{"compound": "porous OSG low-k dielectric (SiCOH) with Si:CH3 = 3:2 (represented by Si27C18O45H54)", "system": "reaction Si-CH3 + CH3OH → Si-OCH3 + CH4 of one molecule with one Si-CH3 bond, molecule-free starting structure, one bond selected as typical: 1.84 Å long, 3 O and 1 C on the Si to be attacked, 3 H and 1 Si on the outgoing C, whose other bonds lie at 109°, 111° and 112° to it", "method": "r²SCAN+rVV10", "remark": "the glass is a bond-switching model", "partial charge of the attacked silicon from Bader analysis [e]": 3.15, "QTAIM charge of the leaving C atom [e]": -0.76}